Calculated properties

formula & symmetry & case & method & remark & result & expt. \\
\hline
BaSrSi & Pnma & (100) surface, 12.6 Å film & HSE06 hybrid DFT & - & conduction band minimum below the vacuum level 1.5 eV & - \\
Pt$_2$Pd$_2$Ni$_5$ (001) & C2/m & 11.0 Å thick film & r2SCAN meta-GGA & - & density of states within about 0.2 eV of the Fermi energy 0.968 states/eV per atom; spin polarization ratio near the Fermi energy -68.70 %; largest local spin magnetic moment μ$_{spin}$ 1.041 Bohr magnetons & - \\
Pt$_2$B & Pnnm & - & DFT (PBEsol) & - & incompressibility 254 GPa & - \\
Sc$_6$Sb$_5$Se & C2/m & - & HISS & - & density of states within about 0.4 eV of the Fermi energy 0.194 states/eV per atom & - \\
Y$_3$Se$_2$S$_2$ & C2/m & - & DFT (PBEsol) & - & density of states within about 0.2 eV of the Fermi energy 0.248 states/eV per atom & - \\
inverse trirutile Cr2WO6 & P42/mnm & - & DFT (PBEsol) & not the ground state & density of states within about 0.4 eV of the Fermi energy 0.222 states/eV per atom; spin polarization ratio near the Fermi energy 67.28 %; largest local spin magnetic moment μ$_{spin}$ 2.416 Bohr magnetons & ordered moment 2.14 μB (for Cr, 4.2 K) \\
UReB4 & Cmmm & (010) surface, 9.3 Å film & LDA+SOC & doubtful: it includes the strain energy of another functional's geometry & surface energy σ 3.2 J/m^2 & - \\
HC2N3 & Cmc21 & (110) surface, 3.9 Å film & HSE12s & - & calculated smallest valence-to-conduction band gap at the same k-point 4.341 eV & - \\
ZrTiGe & I4/mmm & - & PET-OMat-S (machine-learned potential) & - & V/N 18 Å3/atom & - \\
BaGe7As10P2 & P-1 & - & DFT (PBEsol) & doubtful & conduction-band effective mass 0.45 m_e & - \\
La$_5$CSe$_4$ & I4 & neutral H$_\text{i}$, relative to the pure elements, supercell of 40 atoms & r2SCAN+SOC & doubtful: it includes the strain energy of another functional's geometry & formation enthalpy -0.4 eV & - \\
β-Cr$_2$N & P$\bar{3}$1m & - & r2SCAN+rVV10 & - & density of states within about 0.4 eV of the Fermi energy 1.012 states/eV per atom & - \\
Y$_2$CuGa (110) & P4/mmm & 4.9 Å thick film & DFT (PBEsol) & - & density of states within about 0.2 eV of the Fermi energy 1.157 states/eV per atom & - \\
Au$_5$Cu (110) & P4/mmm & 4.0 Å thick film & HSE06 hybrid DFT & - & calculated E$_g$ 0.0 eV & - \\
mu-phase Ta$_6$Ni$_7$ & - & - & r2SCAN+rVV10 & - & density of states within about 0.4 eV of the Fermi energy 0.959 states/eV per atom & - \\
ZrPtSe4 & C2/m & - & rVV10 & doubtful: the gap is so narrow that the bands may be inverted & directionally averaged hole effective mass (harmonic mean) 0.450 m_e & - \\
RuIrO$_4$ (110) & I4$_1$md & 8.9 Å thick film & DFT (PBEsol) & - & density of states within about 0.2 eV of the Fermi energy 0.771 states/eV per atom & - \\
Zr$_4$GaSb & P4/mcc & neutral H$_\text{i}$, calculated in a cell of 24 atoms & DFT (PBEsol) & - & density of states within about 0.4 eV of the Fermi energy 0.629 states/eV per atom & - \\
KCrS$_2$ (10$\bar{1}$0) & P$\bar{3}$m1 & 9.3 Å thick film & r2SCAN meta-GGA & - & ionization potential (IP) 4.4 eV & - \\
Li$_4$Ba$_2$SrCaP$_4$ & C2/m & - & SevenNet-0 (machine-learned potential) & - & formation energy -1.0 eV/atom & - \\
PtAu$_3$ & R$\bar{3}$m & - & r2SCAN+SOC & - & density of states within about 0.2 eV of the Fermi energy 0.378 states/eV per atom; ⟨v$_F$⟩ 8.503 10⁵ m/s & - \\
InSiS3 & P-31m & - & r2SCAN+D3(BJ) & - & V/N 22 Å3/atom & - \\
Y$_2$Pt$_6$P (10$\bar{1}$1) & R$\bar{3}$m & 14.0 Å thick film & HISS & doubtful: it includes the strain energy of another functional's geometry & surface energy σ 1.4 J/m^2 & - \\
ScInGa$_2$O$_6$ & Cm & neutral V$_\text{O}$ (next to 1 Ga), relative to the pure elements, supercell of 30 atoms & r2SCAN meta-GGA & - & formation enthalpy 4.8 eV & - \\